DFT results

Within HSE, Sn on Si's site next to interstitial Na in α-quartz SiO2 in P3221 (in its lowest form at each charge) (remark: depends on the cell's size; not checked against measurements) is found to have a relaxation volume (charge 0) of 43.0 Å³.
One Ar atom in amorphous CaMgSi2O6 (at one cell's bottleneck, in a ring of 2 Mg, 4 Si and 6 O atoms, centred 1.27 Å from the nearest atom of the undisturbed glass, closest contact Ar to O 2.69 Å) was studied in r2SCAN+rVV10 (remark: a learned potential made the glass; bonds of the glass change; the top is approximate, as no saddle converged), where its length of the hop over the barrier equals 4.6 Å, its largest net move of an atom of the glass in the hop over the barrier equals 0.8 Å, its barrier of that single hop from its shallower side (at coarser settings) equals 1.01 eV and its barrier of that single hop from its deeper side (at coarser settings) equals 1.92 eV.
diffusion of F within the plane of the Σ3 (112)/[1-10] symmetric tilt GB of FCC Rh was studied in RPBE (remark: the same calculation in r2SCAN missed its lab check), where its segregation energy from its most stable site in bulk Rh (negative if bound) equals -0.95 eV.
substitutional F at the O site in a-InGaZnO with In:Ga:Zn = 5:1:6 (at an O site originally bonded to In at 2.14 Å, In at 2.20 Å, In at 2.21 Å) was studied in r²SCAN (remark: a learned potential made the glass; not checked against measurements; one site in one model), where its Fermi level, counted upwards from the conduction band minimum, at which the ion takes two electrons and parts into a neutral O vacancy and a distant ion (charge +1) equals 0.81 eV.
An O atom (bonded to 3 In; 3.92 Å from the defect) at interstitial H (charge -1; as H on metal; nearest metals In at 1.8 Å, In at 1.9 Å, Ga at 2.8 Å, In at 3.1 Å and In at 3.4 Å) in amorphous In-Ga mixed oxide with a molar In-to-Ga ratio of 3:1 was studied in LAK on r2SCAN geometries (remark: such values missed their lab check; a learned potential made the glass; usually not the lowest form at this charge), where its quadrupole coupling C_Q of ¹⁷O equals 4.75 MHz.
Within r2SCAN+rVV10, a 2-atom Mg cluster on bare TiC(100) (lowest flat-lying form) is found to have a shortest Mg-Mg distance within the cluster of 2.81 Å, a shortest distance to a surface C atom of 2.13 Å, a net Hirshfeld spin moment on the cluster of 0.0 μB and an adhesion energy against the free cluster frozen in this shape (positive if bound) of 2.99 eV.
Within r2SCAN+rVV10 with HSE06 band edges, a substitutional palladium impurity at the cadmium site (PdCd) in CdMg3Te4 in #215 (an ordered alloy) (remark: such peaks were too low in GaN) is found to have an emission peak if radiative (hole capture at charge -1) of 1.18 eV.
Within RPBE on rescaled r2SCAN geometries, B trapped at a vacancy of Ta in TaN in P-62m (the lowest of the inequivalent Ta sites) (remark: not checked against measurements; includes the vacancy's move to another kind of site) is found to have a log10 of the vacancies per host atom needed to trap half of the B (100 °C) of -25.6, a log10 of the vacancies per host atom needed to trap half of the B (400 °C) of -14.2 and a log10 of the vacancies per host atom needed to trap half of the B (800 °C) of -9.0.